{"formula": "m-ZrO2", "case": "nearest-neighbor N_O–V_O pair, charge 0, spin 1/2, on the O site with 4 Zr at a mean 2.21 Å and the O site with 3 Zr at a mean 2.09 Å, about C1 symmetry, nucleus: Zr with 6 O at 2.04 to 2.27 Å, with the most spin", "xc": "DD-PBE0 on HSE06 geometries", "remark": "not checked against measurements", "⁹¹Zr quadrupole coupling constant C_Q [MHz]": -52.3}